First-principles data

oxidation of the Si-Ge linkage of the cluster SiH2(GeH3)-GeH3, modelling SiGe, by aqueous CH₃COOOH in the presence of HF, 3 extra explicit water molecules, etchant 1 M with components pre-complexed, non-lowest alternative, multi-step oxidation by PBE0-D3(BJ)/SMD//B3LYP-D4 (remark: this method missed its lab check; rough, as a constrained structure stands in for a saddle; ωB97M-V's barriers for Ge and SiGe are far above those from measured etch rates) => Gibbs energy barrier at 25 °C (largest rise from the reactants or any minimum reached first) 105.6 kJ/mol
Si-H scission by F⁻ (aq., Si(SiH3)3-H cluster for Si), etchant 1 mol dm⁻³, 1 additional explicit solvent water, associative mechanism by ωB97M-V/SMD//B3LYP-D4 (remark: this method missed its lab check; with so few waters the barrier may be far off) => Gibbs energy barrier at 25 °C (largest rise from the reactants or any minimum reached first) 71.7 kJ/mol, log10 of the Eyring rate per bond in s⁻¹ (25 °C, 1 mol/L of etchant) 0.2, log10 of the second-order Eyring rate constant per bond in L mol⁻¹ s⁻¹ (25 °C, dilute limit) 0.2
cleavage of the Hf–O bond by aqueous F⁻ in the Hf(OH)F2-OHf(OH)3 cluster model of HfO2, microsolvated by 3 extra waters, 1 mol/L etchant, metal binds the entering ligand first by ωB97M-V/SMD//B3LYP-D4 (remark: this method missed its lab check; the metal has fewer neighbors than in many solids, so may react far more easily than its film; the metal may hold too few waters; ωB97M-V's barriers on metals are below measured ones; forms with a further bridge, which can be much lower, were left out) => Gibbs energy barrier at 25 °C (largest rise from the reactants or any minimum reached first) 71.9 kJ/mol, log10 of the Eyring rate per bond in s⁻¹ (25 °C, 1 mol/L of etchant) 0.2
wet chemical oxidation of the Si-Sn bond in SiGeSn (cluster model SiH3-SnH3) by aqueous H2O2, 1 M etchant plus 3 more explicit water molecules, one-step oxidation channel, not the lowest channel identified by ωB97M-V/C-PCM//B3LYP-D4 (remark: this method missed its lab check) => Gibbs energy barrier at 25 °C (largest rise from the reactants or any minimum reached first) 124.1 kJ/mol